First-principles data

Ba$_2$ScMoO$_6$ [I4/mmm]; r²SCAN+U; occupation n_2p per O atom: 5.0; O 2p-band center vs. VBM (occupied states): -3.45 eV
C$_7$H$_{11}$NO$_4$S [P-1]; r²SCAN+rVV10; ΔE$_f$: -0.46 eV atom⁻¹
Ta2SnB [P63/mmc]; r²SCAN; CIELAB lightness L*: 70; a*: 3; b* (CIELAB color): -2; colour coordinate C* (CIELAB): 4
ZnPdF4 [C2/c]; r²SCAN; mean Bader atomic volume of zinc: 8.8 Å3; mean Bader atomic volume of palladium: 14.8 Å3; mean Bader atomic volume of fluorine: 12.6 Å3
Yb$_2$Sn [P6$_3$/mmc]; r²SCAN; unscreened plasma energy of the conduction electrons: 1.68 eV; energy of the lowest plasmon mode: 12.38 eV; solar absorptance of an opaque sample: 49 %; luminous transmittance of a 10 nm thick film: 21 %; hyperbolic bandwidth: 0.00 eV; absorptive part ε$_2$ of the interband dielectric function averaged from 800 to 2500 nm: 27
La$_4$CoPt [C2/c]; r²SCAN; CIELAB lightness L*: 77; a*: -1; b* (CIELAB color): 3; colour coordinate C* (CIELAB): 3
Ba$_2$PoF$_2$ [I4/mmm]; r²SCAN+rVV10; mean Bader atomic volume of barium: 26.1 Å3; mean Bader atomic volume of polonium: 53.3 Å3; mean Bader atomic volume of fluorine: 15.4 Å3
BaCeNiSe$_4$ [P2$_1$/m]; r²SCAN+rVV10; occupation n_5p per Ba atom: 6.0; occupied Ba 5p band center relative to the Fermi level: -12.98 eV; occupation n_5d per Ce atom: 2.0; occupation n_4f per Ce atom: 1.2; occupied Ce 4f band center relative to the Fermi level: -0.53 eV; occupation n_3d per Ni atom: 8.6